Simulation summary

Task: estimate the r2SCAN+rVV10//rev-vdW-DF2 result for adsorbed HCHO on Ru(0001) bearing 1.3 preadsorbed 1,1,1,5,5,5-hexafluoroacetylacetonate (hfac) groups per nm² (1.59 nm² cell, hfac: hexafluoroacetylacetonate) (remark: the same calculation in rev-vdW-DF2 missed its lab check on clean surfaces).
Answer: binding energy to the surface (negative if bound) -1.66 eV

Task: estimate the r2SCAN+rVV10//rev-vdW-DF2 result for Rh(acac)(cod) adsorbed on Rh(111) precovered with 23.5 B per nm² (1.57 nm² cell, acac: acetylacetonate, cod: 1,5-cyclooctadiene) (remark: the same calculation in rev-vdW-DF2 missed its lab check on clean surfaces; the surface itself rearranges; an adsorbed state may be short-lived; the layer has a lower arrangement that the search missed; the search may have missed a lower arrangement of the layer; the slab's lower magnetic state isn't used).
Answer: binding energy to the surface (negative if bound) -2.76 eV

Q: What does rev-vdW-DF2 give for MoF₆ adsorbed on the Mo(110) surface precovered with 10.7 × 10^14 O atoms/cm² (supercell area of 1.12 nm²) (remark: this method missed its lab check on clean surfaces; the layer rearranges into a higher form than its reference, and a lower one may exist; an adsorbed state may be short-lived; the layer has a lower arrangement that the search missed)?
A: The binding energy to the surface (negative if bound) is -1.38 eV and the shift in adsorption energy vs. the clean surface (positive if weaker) is 1.22 eV.

Q: What does ωB97M-V//r2SCAN+rVV10 give for aniline adsorbed on fluorinated MgO(111), with 13.1 bridging F per nm² (undissociated, 1.09 molecules/nm²) (remark: not checked against measurements)?
A: The ΔE_ads (negative means binding) is -0.52 eV.